{"compound": "bare NiSi(010), in the setting Pnma, whose b is the shortest axis", "system": "surface Ni atom (bonded to 4 Si, and to Cl of the adsorbate; 0.2 Å above the adsorbate-free surface's top heavy atom; one of 2 alike) beside intact adsorbed SiCl4, coverage 0.89 per nm²", "method": "RPBE ΔSCF on r²SCAN+rVV10 geometries", "remark": "its lab check passed, but had no case like this; the thin slab distorts; the surface is metastable, as it has a lower form; its calibration, in a metal, may not carry over; at best metastable, as a reacted form is lower", "core-level Ni 2p3/2 binding energy (from the Fermi level, calibrated to one measured line) [eV]": 852.83}
{"compound": "pristine NiAl(110)", "system": "surface Ni atom (bonded to 6 Al and 4 Ni, and to O of the adsorbate; 0.2 Å below the adsorbate-free surface's top heavy atom) beside reacted N2O (split into N2 (on Ni) and O (on Al and Ni)), surface concentration Γ = 1.08 nm⁻²", "method": "r²SCAN ΔSCF on r²SCAN+rVV10 geometries", "remark": "its lab check passed, but had no case like this; other products may be lower", "core-level Ni 2p3/2 binding energy (from the Fermi level, calibrated to one measured line) [eV]": 852.47, "core-level Ni 2p3/2 binding-energy shift (relative to the substrate's own line) [eV]": -0.41, "initial-state part of the Ni 2p3/2 shift (relative to the substrate's own line) [eV]": -0.11, "final-state (screening) part of the Ni 2p3/2 shift (relative to the substrate's own line) [eV]": -0.30}